First-principles data

compound & system & functional & remark & reaction energy (from the separated reactants to the separated products) [eV] \\
\hline
amorphous Si3N4 with 4.3 NH2 and 4.3 NH per nm² & reaction [C2H3O2]* + Ru(cymene)(chd) → [C2H3O2]Ru(cymene)* + chd (Ru(cymene)(chd) = (1,3-cyclohexadiene)(p-cymene)ruthenium) at a full inhibitor layer of acetic acid (bound by AcOH + NH2* → C2H3O2* + NH3; 4.3 per nm²), less one molecule per cell,, 1.16 nm² cell & r2SCAN+rVV10 & not checked against measurements; its edge-sharing tetrahedra may be unusually reactive; one patch of a glass that a learned potential made; the slab has a lower form & 1.37 \\